tetragonal TiRuNiAl (P4mm) by DFT (PBE) → D(E) averaged from about 0.4 eV below to about 0.4 eV above E_F 0.483 states/eV per atom
trigonal LiCdB2 (P-3m1), 4/4 superlattice by DFT (PBEsol) → D(E) averaged from about 0.4 eV below to about 0.4 eV above E_F 0.182 states/eV per atom
PtPdTe2Se2 (P2/m), 1 + 1 superlattice by PBE+D3(BJ) → D(E) averaged from about 0.4 eV below to about 0.4 eV above E_F 0.412 states/eV per atom
monoclinic ordered Zr0.5Ti0.5Si (P21/m), 2/2 superlattice by r2SCAN meta-GGA → calculated electronic band gap 0.00 eV
WSeS (P-6m2), 2 + 2 superlattice by optB88-vdW → incompressibility 53 GPa
monoclinic Hf2Zr2H7O (Pm), 2/2 superlattice by AM05 (remark: doubtful: it includes the strain energy of another functional's geometry) → formation energy per atom -0.95 eV atom⁻¹
GeSb2Te4, free-standing 2D crystal, two monolayers in the same orientation, tellurium above tellurium by HSEsol (remark: doubtful: the step to a band edge, which was taken from another method's bands, may not hold here) → workfunction 4.25 eV
WS2, free-standing 2D crystal by r²SCAN+rVV10+SOC (remark: doubtful: it includes the strain energy of another functional's geometry) → formation energy per atom -0.90 eV atom⁻¹
trigonal ordered Mo0.5W0.5SiC2 (P3m1), 1/1 superlattice by PET-OMat-S (machine-learned potential) → formation energy per atom 0.27 eV atom⁻¹
trigonal PdCuSnBi (P3m1) by PET-MAD-S 1.6 (machine-learned potential) → formation energy per atom -0.17 eV atom⁻¹
trigonal NbWSeSTe2 (P3m1), 1/1 superlattice by DFT-LDA → formation energy per atom -0.55 eV atom⁻¹
Pd2NiPtGe4 (Pm), 1 + 1 superlattice by r2SCAN meta-GGA → D(E) averaged from about 0.4 eV below to about 0.4 eV above E_F 0.275 states/eV per atom